Calculated properties

Task: estimate the HSE06 on r²SCAN geometries result for a Ga atom (with a share of the trapped electrons; neighbours O at 1.89, 1.90 and 1.90 Å; nearest metal Ga at 2.44 Å; 3.6 Å from the defect) at interstitial H (charge -1; as a hydroxyl; nearest metals Ga at 2.4 Å, Ga at 2.5 Å, Ga at 2.6 Å, Ga at 2.6 Å and Ga at 2.9 Å) in amorphous Ga2O3 (remark: such values missed their lab check; a learned potential made the glass; metals trap two of the electrons; includes a lasting rearrangement of the glass).
Answer: C_Q (e²qQ/h) of ⁷¹Ga -28.7 MHz and electric field gradient asymmetry parameter 0.37

Task: estimate the HSE06 on r²SCAN geometries result for a Ga atom (with a share of the trapped electrons; neighbours O at 1.90, 1.93 and 1.94 Å; nearest metal Ga at 2.63 Å; 1.68 Å from the defect) at an O vacancy (charge 0; the missing O was bonded to 3 Ga; nearest metals Ga at 1.6 Å, Ga at 1.7 Å, Ga at 2.3 Å, Ga at 3.2 Å and Ga at 3.3 Å) in amorphous Ga-Zn oxide (Ga:Zn = 5:1) (remark: such values missed their lab check; a learned potential made the glass; includes a lasting rearrangement of the glass).
Answer: C_Q (e²qQ/h) of ⁷¹Ga -16.5 MHz and electric field gradient asymmetry parameter 0.38

Task: estimate the LAK on r²SCAN geometries result for a Ga atom (bonded to 5 O; to 4 O without the defect; 3.16 Å from the defect) at interstitial H (charge -1; as a hydroxyl; nearest metals Ga at 2.2 Å, Ga at 2.4 Å, In at 2.7 Å, In at 3.0 Å and Ga at 3.2 Å) in amorphous ternary oxide containing indium and gallium in a mole ratio of 1 to 5 (remark: such values missed their lab check; a learned potential made the glass; metals trap two of the electrons, and in HSE06 such forms are almost never as stable as charge +1; includes a lasting rearrangement of the glass).
Answer: C_Q (e²qQ/h) of ⁷¹Ga 17.0 MHz

Task: estimate the HSE06 on r²SCAN geometries result for a Ga atom (with a share of the trapped electrons; neighbours O at 1.84, 1.92 and 1.96 Å; nearest metal In at 2.62 Å; 1.5 Å from the defect) at an O vacancy holding one H (charge -1; as H on metal; the missing O was bonded to 2 In and 1 Ga; nearest metals Ga at 1.5 Å, In at 1.8 Å, In at 2.3 Å, Ga at 3.0 Å and Ga at 3.3 Å) in amorphous ternary oxide containing indium and gallium in a mole ratio of 1 to 1 (remark: such values missed their lab check; a learned potential made the glass; it may ionize in a larger cell; metals trap two of the electrons, and in HSE06 such forms are almost never as stable as charge +1).
Answer: C_Q (e²qQ/h) of ⁷¹Ga -20.3 MHz and electric field gradient asymmetry parameter 0.20

Q: What does LAK on r²SCAN geometries give for a Ga atom (bonded to 4 O; 3.61 Å from the defect) at an O vacancy (charge 0; the missing O was bonded to 1 In and 2 Zn; nearest metals Zn at 1.9 Å, Zn at 2.0 Å, Ga at 2.7 Å, In at 2.7 Å and Zn at 3.5 Å) in amorphous In-Ga-Zn oxide (In:Ga:Zn = 1:1:2) (remark: such values missed their lab check; a learned potential made the glass)?
A: The C_Q (e²qQ/h) of ⁷¹Ga is 9.6 MHz.

Q: What does LAK on r²SCAN geometries give for a Ga atom (bonded to 5 O; 3.60 Å from the defect) at an O vacancy holding two H (charge 0; as two H on metals; the missing O was bonded to 2 In and 1 Ga; nearest metals Ga at 2.0 Å, In at 2.0 Å, In at 2.2 Å, Ga at 3.2 Å and Ga at 3.4 Å) in In-Ga-Zn oxide (amorphous, 3:2:1 metal atomic ratio) (remark: such values missed their lab check; a learned potential made the glass)?
A: The C_Q (e²qQ/h) of ⁷¹Ga is 17.7 MHz.

Task: estimate the r2SCAN meta-GGA result for a Ga atom (bonded to 4 O; to 5 O without the defect; 1.97 Å from the defect) at an O vacancy with two H 3.5 and 4.1 Å away (charge 0; as two H on metals; the missing O was bonded to 1 In and 2 Ga; the metals nearest to the vacant site are Ga at 2.0 Å, In at 2.0 Å, Ga at 2.3 Å, In at 3.0 Å and In at 3.5 Å) in amorphous In-Ga oxide (In:Ga = 1:2) (remark: such values missed their lab check; a learned potential made the glass).
Answer: C_Q (e²qQ/h) of ⁷¹Ga 31.4 MHz and electric field gradient asymmetry parameter 0.24

Task: estimate the r2SCAN meta-GGA result for a Ga atom (bonded to 4 O; 3.69 Å from the defect) at an O vacancy holding one H (charge +1; as H on metal; the missing O was bonded to 2 Ga and 1 Zn; nearest metals Ga at 1.7 Å, Zn at 3.0 Å, Ga at 3.0 Å, Ga at 3.2 Å and Ga at 3.5 Å) in amorphous ternary oxide containing gallium and zinc in a mole ratio of 2 to 1 (remark: such values missed their lab check; a learned potential made the glass; includes a lasting rearrangement of the glass).
Answer: C_Q (e²qQ/h) of ⁷¹Ga -15.1 MHz and electric field gradient asymmetry parameter 0.50

Q: What does LAK on r²SCAN geometries give for a Ga atom (bonded to 4 O; 3.59 Å from the defect) at an O vacancy holding one H (charge +1; as H on metal; the missing O was bonded to 3 In and 1 Ga; nearest metals Ga at 1.8 Å, In at 2.2 Å, In at 2.3 Å, In at 2.8 Å and Ga at 3.4 Å) in amorphous ternary oxide containing indium and gallium in a mole ratio of 3 to 1 (remark: such values missed their lab check; a learned potential made the glass)?
A: The C_Q (e²qQ/h) of ⁷¹Ga is -8.8 MHz.

Task: estimate the r2SCAN meta-GGA result for a Ga atom (bonded to 4 O; 3.01 Å from the defect) at interstitial H (charge -1; as a hydroxyl; nearest metals Zn at 2.4 Å, Ga at 2.5 Å, Ga at 2.6 Å, Zn at 2.7 Å and Ga at 3.0 Å) in amorphous Ga-Zn oxide (Ga:Zn = 1:1) (remark: such values missed their lab check; a learned potential made the glass; metals trap two of the electrons; includes a lasting rearrangement of the glass).
Answer: C_Q (e²qQ/h) of ⁷¹Ga -20.9 MHz and electric field gradient asymmetry parameter 0.74

Q: What does LAK on r²SCAN geometries give for a Ga atom (bonded to 4 O; 3.10 Å from the defect) at interstitial H (charge -1; as H on metal; nearest metals In at 1.9 Å, In at 2.3 Å, Ga at 3.0 Å, Ga at 3.1 Å and In at 3.2 Å) in amorphous ternary oxide containing indium and gallium in a mole ratio of 2 to 1 (remark: such values missed their lab check; a learned potential made the glass; usually not the lowest form at this charge)?
A: The C_Q (e²qQ/h) of ⁷¹Ga is 21.9 MHz.

Task: estimate the HSE06 on r²SCAN geometries result for a Ga atom (bonded to 4 O; 3.54 Å from the defect) at an O vacancy (charge 0; the missing O was bonded to 1 Ga and 2 Zn; nearest metals Ga at 1.4 Å, Zn at 1.5 Å, Zn at 2.1 Å, Zn at 3.1 Å and In at 3.5 Å) in amorphous In-Ga-Zn oxide (In:Ga:Zn = 2:1:3) (remark: such values missed their lab check; a learned potential made the glass).
Answer: C_Q (e²qQ/h) of ⁷¹Ga 7.4 MHz